{"formula": "hydrogenated a-SiCN containing 39 atom % H (Si36N22C28H54 supercell)", "case": "reaction Si-H + HF → Si-F + H2 of one molecule with one Si-H bond, one typical site, r(Si–H) = 1.47 Å, CN of attacked Si = 1 H + 3 N, CN of leaving H = 1 Si", "xc": "transition-state theory on r²SCAN+rVV10", "remark": "not checked against measurements; the glass is a bond-switching model; no tunnelling or back reaction", "base-10 logarithm of the ZPE-inclusive rate prefactor in s⁻¹ at 900 °C": 12.9}
{"formula": "a-GeS2", "case": "reaction Ge-S + H2O → Ge-OH + H-S of one molecule with one Ge-S bond, at a typical Ge–S–Ge linkage of 100°, breaking bond 2.22 Å, target Ge bonded to 4 S, leaving S to 2 Ge", "xc": "transition-state theory on r²SCAN+rVV10", "remark": "not checked against measurements; a learned potential made the glass; rough, as the saddle's unstable mode wasn't resolved; a higher saddle may lie on the way; no tunnelling or back reaction", "base-10 logarithm of the ZPE-inclusive rate prefactor in s⁻¹ at 900 °C": 12.0}
{"formula": "a-SiO_x with x = 1.5 (simulation cell: Si44O66)", "case": "reaction Si-O + H2O → Si-OH + H-O of one molecule with one Si-O bond, one reaction site chosen for its low-lying saddle point, scissile bond 1.64 Å, target Si with a first shell of 3 O and 1 Si, leaving O shared by 2 Si at an angle of 141°", "xc": "transition-state theory on r²SCAN+rVV10", "remark": "not checked against measurements; the glass is a bond-switching model; no tunnelling or back reaction", "base-10 logarithm of the ZPE-inclusive rate prefactor in s⁻¹ at 900 °C": 12.0}
{"formula": "Si-rich a-SiN:H with 13 at.% H (Si52N56H16 model)", "case": "reaction Si-H + H2O → Si-OH + H2 of one molecule with one Si-H bond, at one 1.49 Å bond picked for a low transition state, with the attacked Si bonded to 1 H, 2 N and 1 Si, and the leaving H to 1 Si", "xc": "transition-state theory on r²SCAN+rVV10", "remark": "not checked against measurements; the glass is a bond-switching model; no tunnelling or back reaction", "base-10 logarithm of the ZPE-inclusive rate prefactor in s⁻¹ at 900 °C": 13.4}
{"formula": "borosilicate glass with four B to 15 Si (modelled as Si30B8O72)", "case": "reaction B-O + NH3 → B-NH2 + H-O of one molecule with one B-O bond, at one 1.36 Å bond picked as typical, with the attacked B bonded to 3 O, and the leaving O to 1 B and 1 Si at an angle of 145° to the bond", "xc": "transition-state theory on r²SCAN+rVV10", "remark": "not checked against measurements; the glass is a bond-switching model; other bonds change too; includes the molecule's move from another atom, where it may react more easily; no tunnelling or back reaction", "base-10 logarithm of the ZPE-inclusive rate prefactor in s⁻¹ at 25 °C": 15.7, "log10 rate coefficient (s⁻¹, molecule already at the bond, 400 °C)": 0.6, "base-10 logarithm of the ZPE-inclusive rate prefactor in s⁻¹ at 400 °C": 14.2, "log10 rate coefficient (s⁻¹, molecule already at the bond, 900 °C)": 6.0, "base-10 logarithm of the ZPE-inclusive rate prefactor in s⁻¹ at 900 °C": 13.8}
{"formula": "a-Si2N2O", "case": "reaction Si-O + H2O → Si-OH + H-O of one molecule with one Si-O bond, attack at Si bearing 2 O and 2 N, leaving O attached to 2 Si with a bond angle of 89°, at one 1.67 Å bond selected for a low-energy product", "xc": "transition-state theory on r²SCAN+rVV10", "remark": "not checked against measurements; a learned potential made the glass; the highest of 2 saddles; no tunnelling or back reaction", "base-10 logarithm of the ZPE-inclusive rate prefactor in s⁻¹ at 900 °C": 13.7}
{"formula": "a-LaAlO3", "case": "reaction La-O + NH3 → La-NH2 + H-O of one molecule with one La-O bond, one 2.79 Å bond, chosen for its low-lying saddle point, between the attacked La (bonded to 6 O) and the leaving O (bonded to 4 La, at 87°, 127° and 130° to the bond)", "xc": "transition-state theory on r²SCAN+rVV10", "remark": "not checked against measurements; a learned potential made the glass; other bonds change too; the attacked bond doesn't fully break; no tunnelling or back reaction", "base-10 logarithm of the ZPE-inclusive rate prefactor in s⁻¹ at 25 °C": 15.4, "base-10 logarithm of the ZPE-inclusive rate prefactor in s⁻¹ at 400 °C": 14.2, "base-10 logarithm of the ZPE-inclusive rate prefactor in s⁻¹ at 900 °C": 13.8}
{"formula": "amorphous Si36F8O68 representing fluorosilicate glass (SiOF) with 7 at.% F", "case": "reaction Si-O + HF → Si-F + H-O of one molecule with one Si-O bond, at a typical Si–O–Si linkage of 150°, breaking bond 1.62 Å, target Si bonded to 4 O, leaving O to 2 Si", "xc": "transition-state theory on r²SCAN+rVV10", "remark": "not checked against measurements; the glass is a bond-switching model; no tunnelling or back reaction", "base-10 logarithm of the ZPE-inclusive rate prefactor in s⁻¹ at 25 °C": 13.2, "log10 rate coefficient (s⁻¹, molecule already at the bond, 400 °C)": 2.4, "log₁₀ of the pseudo-first-order rate constant per bond in s⁻¹, in equilibrium with gas at 1 bar and 400 °C": -2.2, "base-10 logarithm of the ZPE-inclusive rate prefactor in s⁻¹ at 400 °C": 12.6, "log10 rate coefficient (s⁻¹, molecule already at the bond, 900 °C)": 6.5, "log₁₀ of the pseudo-first-order rate constant per bond in s⁻¹, in equilibrium with gas at 1 bar and 900 °C": 1.1}
{"formula": "OSG (SiCOH) with one methyl group per Si atom (modeled as Si22C22O33H66)", "case": "reaction Si-CH3 + HF → Si-F + CH4 of one molecule with one Si-CH3 bond, a single 1.85 Å bond, picked for its low product energy, between the attacked Si (bound to 3 O, 1 C) and the leaving C (bound to 3 H, 1 Si, angles to the bond 110°, 110°, 113°)", "xc": "transition-state theory on r²SCAN+rVV10", "remark": "not checked against measurements; the glass is a bond-switching model; no tunnelling or back reaction", "base-10 logarithm of the ZPE-inclusive rate prefactor in s⁻¹ at 900 °C": 12.6}
{"formula": "amorphous Si44N62H26 (a model of SiN:H at 20 at.% H concentration)", "case": "reaction Si-N + HF → Si-F + H-N of one molecule with one Si-N bond, for one 1.78 Å bond chosen for a low-energy transition state, attacked Si bonded to 4 N, leaving N bonded to 1 H and 2 Si at 112° and 133° to that bond", "xc": "transition-state theory on r²SCAN+rVV10", "remark": "not checked against measurements; the glass is a bond-switching model; the highest of 2 saddles; the attacked bond doesn't fully break; a higher saddle may lie on the way; no tunnelling or back reaction", "base-10 logarithm of the ZPE-inclusive rate prefactor in s⁻¹ at 25 °C": 11.5, "log10 rate coefficient (s⁻¹, molecule already at the bond, 400 °C)": 10.1, "log₁₀ of the pseudo-first-order rate constant per bond in s⁻¹, in equilibrium with gas at 1 bar and 400 °C": 7.2, "base-10 logarithm of the ZPE-inclusive rate prefactor in s⁻¹ at 400 °C": 11.9, "log10 rate coefficient (s⁻¹, molecule already at the bond, 900 °C)": 11.0, "log₁₀ of the pseudo-first-order rate constant per bond in s⁻¹, in equilibrium with gas at 1 bar and 900 °C": 6.3}
{"formula": "borophosphosilicate glass with three B and two P to 14 Si (modelled as Si28B6P4O75)", "case": "reaction B-O + H2O → B-OH + H-O of one molecule with one B-O bond, at one 1.38 Å bond picked as typical, with the attacked B bonded to 3 O, and the leaving O to 1 B and 1 P at an angle of 142° to the bond", "xc": "transition-state theory on r²SCAN+rVV10", "remark": "not checked against measurements; the glass is a bond-switching model; no tunnelling or back reaction", "base-10 logarithm of the ZPE-inclusive rate prefactor in s⁻¹ at 25 °C": 13.1, "log10 rate coefficient (s⁻¹, molecule already at the bond, 400 °C)": 2.1, "log₁₀ of the pseudo-first-order rate constant per bond in s⁻¹, in equilibrium with gas at 1 bar and 400 °C": -1.6, "base-10 logarithm of the ZPE-inclusive rate prefactor in s⁻¹ at 400 °C": 12.2, "log10 rate coefficient (s⁻¹, molecule already at the bond, 900 °C)": 6.1, "log₁₀ of the pseudo-first-order rate constant per bond in s⁻¹, in equilibrium with gas at 1 bar and 900 °C": 1.2}
{"formula": "Si30C10O55H30 model of organosilicate glass (SiCOH) with a methyl-to-silicon ratio of 1:3", "case": "reaction Si-O + HF → Si-F + H-O of one molecule with one Si-O bond, at a typical Si–O–Si linkage of 132°, breaking bond 1.61 Å, target Si bonded to 4 O, leaving O to 2 Si", "xc": "transition-state theory on r²SCAN+rVV10", "remark": "not checked against measurements; the glass is a bond-switching model; the highest of 2 saddles; no tunnelling or back reaction", "base-10 logarithm of the ZPE-inclusive rate prefactor in s⁻¹ at 900 °C": 12.0}
{"formula": "amorphous SiOCN with 11% H (modelled as Si40O40N18C10H14)", "case": "reaction Si-C + NH3 → Si-NH2 + H-C of one molecule with one Si-C bond, at one 1.86 Å bond picked as typical, with the attacked Si bonded to 2 O, 1 N and 1 C, and the leaving C to 2 H and 2 Si at angles of 109°, 110° and 112° to the bond", "xc": "transition-state theory on r²SCAN+rVV10", "remark": "not checked against measurements; the glass is a bond-switching model; no tunnelling or back reaction", "base-10 logarithm of the ZPE-inclusive rate prefactor in s⁻¹ at 25 °C": 13.9, "log10 rate coefficient (s⁻¹, molecule already at the bond, 400 °C)": -6.1, "log₁₀ of the pseudo-first-order rate constant per bond in s⁻¹, in equilibrium with gas at 1 bar and 400 °C": -9.4, "base-10 logarithm of the ZPE-inclusive rate prefactor in s⁻¹ at 400 °C": 12.7, "log10 rate coefficient (s⁻¹, molecule already at the bond, 900 °C)": 1.6, "log₁₀ of the pseudo-first-order rate constant per bond in s⁻¹, in equilibrium with gas at 1 bar and 900 °C": -3.1}
{"formula": "phosphosilicate glass with one P to eight Si (modelled as Si32P4O74)", "case": "reaction P-O + HF → P-F + H-O of one molecule with one P-O bond, at one 1.58 Å bond picked for a low transition state, with the attacked P bonded to 4 O, and the leaving O to 1 P and 1 Si at an angle of 137° to the bond", "xc": "transition-state theory on r²SCAN+rVV10", "remark": "not checked against measurements; the glass is a bond-switching model; other bonds change too; the highest of 2 saddles; the H passes by way of another atom; a higher saddle may lie on the way; no tunnelling or back reaction", "base-10 logarithm of the ZPE-inclusive rate prefactor in s⁻¹ at 900 °C": 11.8}
{"formula": "organosilicate glass (SiCOH) with two methyl groups to three Si (modelled as Si27C18O45H54)", "case": "reaction Si-O + HBr → Si-Br + H-O of one molecule with one Si-O bond, at one 1.61 Å bond picked as typical, with the attacked Si bonded to 4 O, and the leaving O to 2 Si at an angle of 145° to the bond", "xc": "transition-state theory on r²SCAN+rVV10", "remark": "not checked against measurements; the glass is a bond-switching model; rough, as the saddle's unstable mode wasn't resolved; no tunnelling or back reaction", "base-10 logarithm of the ZPE-inclusive rate prefactor in s⁻¹ at 900 °C": 11.2}
{"formula": "normal-density amorphous SiO2 generated by bond switching", "case": "reaction Si-O + NH3 → Si-NH2 + H-O of one molecule with one Si-O bond, one scissile bond of 1.63 Å selected for a low-lying transition state, with 4 O around the target Si and 2 Si around the leaving O, whose other bond is at 131° to it", "xc": "transition-state theory on r²SCAN+rVV10", "remark": "not checked against measurements; the glass is a bond-switching model; no tunnelling or back reaction", "base-10 logarithm of the ZPE-inclusive rate prefactor in s⁻¹ at 900 °C": 12.7}